Calculated properties

Calculations on cubic BaZrO₃ (uniaxially strained by -0.5% along [111]) with rigid-ion Morse (force field) yield a strain energy of 0.249 meV per atom and an applied uniaxial stress (σ > 0 for tension) of -1.080 GPa. Calculations on ordered InTe₀.₁₂₅S₀.₃₇₅Se₀.₅ (P3m1) (uniaxially strained by -1% along [1-100]) with PBE+D3(BJ) yield a strain energy of 0.514 meV per atom and an applied uniaxial stress (σ > 0 for tension) of -0.552 GPa. With rigid-ion Morse (force field), we obtain for Mg₂ZnO₃ (I4/mmm) (-0.8% isotropic strain within the (001) plane) a strain energy of 1.288 meV per atom and an avg. in-plane stress (+ = tension) of -2.809 GPa. Calculations on ZrSnS2Se2 (Pm) (+3.6% biaxial strain in the (100) plane) with DFT-LDA yield a strain energy of 18.94 meV per atom and an avg. in-plane stress (+ = tension) of 3.591 GPa. Calculations on SrTiO₃ (Amm2) (-1% isotropic strain within the (010) plane) with r²SCAN yield a strain energy of 3.241 meV per atom and an avg. in-plane stress (+ = tension) of -4.117 GPa. With GGA-PBE, we obtain for Hf₅Al₂C₃ (R-3m) (uniaxially strained by -2.4% along [11-20]) a strain energy of 8.906 meV per atom and an applied uniaxial stress (σ > 0 for tension) of -7.526 GPa. Calculations on ordered Ba₀.₅Sr₀.₅TiO₃ (Amm2) ((001) plane strained biaxially by +3%, remaining dimensions unchanged) with PET-OMAD-S+D3(BJ) (machine-learned potential) yield a strain energy of 25.19 meV per atom and an avg. in-plane stress (+ = tension) of 10.36 GPa. Calculations on wurtzite InN (P63mc) (+2.4% uniaxial strain along [0001]) with GGA-PBEsol yield a strain energy of 4.738 meV per atom and an applied uniaxial stress (σ > 0 for tension) of 4.435 GPa. With MACE-MPA-0 (machine-learned potential), we obtain for ordered Rb₃Ga₀.₅Al₀.₅O₃ (Cm) ((001) plane strained biaxially by -3.6%, remaining dimensions unchanged) a strain energy of 13.52 meV per atom and an avg. in-plane stress (+ = tension) of -3.162 GPa. With MACE-MPA-0+D3(BJ) (machine-learned potential), we obtain for ZrSnSe₄ (P-3m1) (+1.2% isotropic strain within the (0001) plane) a strain energy of 2.692 meV per atom and an avg. in-plane stress (+ = tension) of 1.391 GPa. Calculations on MgLa2O4 (I4/mmm) (-0.8% biaxial strain in the (001) plane) with GGA-PBEsol yield a strain energy of 1.389 meV per atom and an avg. in-plane stress (+ = tension) of -2.098 GPa. Calculations on a sheet of HgSbSeS₂ (in-plane strain: +0.8%, biaxial) with GGA-PBEsol yield a strain energy of 0.437 meV per atom and an average in-plane stress σ2D (+ tensile, − compressive) of 0.282 N/m.